Calculated properties

Ti3Al (space group P63/mmc), Au substituting for Al, 1 in 6; PBEsol; substitution energy 0.28 eV
SrRuOsO6 (11-20) surface (space group #149), 7.9 Å film; mBEEF (remark: doubtful); largest spin moment on one atom 1.722 μB
ReIr4 (space group I4/m); MACE-MPA-0 (machine-learned potential); volume 14.5 Å³ per atom
LaY2Fe9 (space group #166), neutral vacancy on the Fe sublattice (V_Fe) (site 1 of 3), 36-atom cell; PBEsol; mean outward shift of the defect site's first shell of neighbours 0.071 Å; largest shift of a host atom 0.095 Å
SnSi3CGe3 (space group Pmm2), neutral C vacancy, 32-atom cell, from the pure elements; r²SCAN; defect formation energy 0.66 eV
ZrZn3 (0001) surface (space group #194), 8.6 Å film; r2SCAN+SOC; work function 3.87 eV
Ag4Cu (space group #12); r²SCAN; density of states within about 0.4 eV of the Fermi level 0.266 states/eV per atom
TaMo3C2N2 (space group #187); r²SCAN; lattice constant a 2.906 Å; lattice constant c 11.38 Å; density 10.39 g/cm³; mean distance to the nearest neighbour 2.188 Å; shortest distance between two atoms 2.185 Å
V3Co7 (100) surface (space group #12), 12.4 Å film; PBEsol (remark: doubtful); net moment 0.20 μB per atom
V3Rh5 (space group Amm2), neutral V vacancy (site 1 of 3), 32-atom cell, Rh-rich; PBEsol; defect formation energy 1.96 eV
Pt2AuGa2 (100) surface (space group #127), 3.7 Å film; r²SCAN; surface energy 1.45 J/m²
ZrCu3 (space group P63/mmc), (0001) surface, 10.4 Å film; MS0 (remark: doubtful: it includes the strain energy of another functional's geometry); surface energy 1.82 J/m²
In6AsSb5 (space group #2), S at the Sb position (S_Sb) (site 3 of 3), 1 in 10; LDA (remark: doubtful: it includes the strain energy of another functional's geometry); substitution energy -1.16 eV
Mg3SeTe2 (space group #9); HSE06; lattice constant a 7.701 Å; lattice constant b 13.35 Å; lattice constant c 7.689 Å
Ga2Te5 (101) surface (space group #87), 10.3 Å film; HSE06; surface energy 0.25 J/m²
KNa2Au3P2 (space group R-3m), neutral Na vacancy, 32-atom cell; r²SCAN; largest shift of a host atom 0.317 Å
InGaAl2P4 (space group #17), neutral vacancy on the P sublattice (V_P) (next to 2 Al, 1 Ga and 1 In), 32-atom cell, from the pure elements; PET-OMat-S (machine-learned potential); defect formation energy 2.94 eV
SrCu2Sn (11-20) surface (space group #166), 8.9 Å film; r²SCAN; density of states within about 0.2 eV of the Fermi level 0.317 states/eV per atom
UMoC2 (space group #62), W at the Mo position (W_Mo), 25% W; r²SCAN; density of states within about 0.4 eV of the Fermi level 0.936 states/eV per atom
CaF2-type PtAl2, Li at the Pt position (Li_Pt), 1 in 16; MS0; density of states within about 0.4 eV of the Fermi level 0.362 states/eV per atom
Cd4ZnTe5 (space group Cm); bond-order (force field); bulk modulus 40 GPa
Ti3B3N (001) surface (space group #63), 6.0 Å film; r2SCAN+D3(BJ)-ATM; surface energy 3.67 J/m²
InAlSe2 (space group P-1), (100) surface, 4.9 Å film; HSE06+BSE; binding energy of the lowest direct exciton 0.774 eV
scrutinyite (PbO2), Pt at the Pb position (Pt_Pb), 1 in 8; HSE06 (remark: doubtful: it includes the strain energy of another functional's geometry); substitution energy 1.17 eV
Ta5W2 (0001) surface (space group #166), 13.0 Å film; HISS; calculated band gap 0.00 eV
SrZn2AlSi (space group I4mm), (100) surface, 4.2 Å film; LDA; work function 3.12 eV
Ti6CrMnIr4 (space group Amm2); PBEsol; density of states within about 0.4 eV of the Fermi level 0.541 states/eV per atom; energy of mixing from Ti6CrMn5 and Ti6CrIr5 in the Cmmm structure -82.02 meV/atom
Hf4InC2Sb (space group P-6m2), (11-20) surface, 6.7 Å film; PBEsol; density of states within about 0.2 eV of the Fermi level 0.580 states/eV per atom
Hf3ZrIr4Ni4 (space group #8); AM05 (remark: doubtful: it includes the strain energy of another functional's geometry); energy of mixing from HfIrNi and ZrIrNi in the Cmcm structure 0.507 meV/atom
CoSn2 (space group #140), Ni at the Co position (Ni_Co), 1 in 8; r²SCAN; lattice constant a 6.313 Å; lattice constant c 5.446 Å; mean distance from the doped site to its 10 nearest neighbours 2.733 Å; change in volume per atom 0.414 %
BaAg2Bi2 (100) surface (space group #129), 4.9 Å film; HSE12s; work function 3.46 eV
CsUO3Br (space group P21/m); r²SCAN; mean electronic relative permittivity 3.450; long-wavelength refractive index (mean over directions) 1.857